DFT results

| Crystal | Space group | Theory | Energy relative to the composition-weighted average of HfS2 and HfSe2 in their P-3m1 forms [meV atom⁻¹] |
|---|---|---|---|
| Hf2SeS3 | P-3m1, no. 164 | PET-OMat-S+D3(BJ) (machine-learned potential) | 3.273 |